Task: estimate the RPBE result for an Al(Si) center in ordered Sn0.25Ge0.625Si0.125 (space group I-4, No. 82) (1 in 4) (remark: doubtful: it includes the strain energy of another functional's geometry).
Answer: substitution energy E_sub 0.06 eV

Task: estimate the r²SCAN+D3(BJ) result for an I(Se) center in TeSe (space group P3221, No. 154) (under +1.6% of biaxial strain in the (0001) plane, 1 in 12).
Answer: substitution energy E_sub 0.67 eV